DFT results

Formula; Symmetry; System; Functional; Remark; Ballistic-limit G/W (chemical potential shift Δμ = -0.2 eV) [G₀/nm]; Ballistic-limit G/W (chemical potential shift Δμ = -0.1 eV) [G₀/nm]; Ballistic-limit G/W (chemical potential shift Δμ = +0.1 eV) [G₀/nm]; Ballistic-limit G/W (chemical potential shift Δμ = +0.2 eV) [G₀/nm]
MoSi2; I4/mmm; free-standing 2.94 nm thick (110) film, 13 atomic layers, with 5.6 F atoms/nm² adsorbed in an ordered layer on the top face, 300 K, current along [1-1-1]; r²SCAN; not checked against measurements; 8.58; 7.12; 7.81; 7.31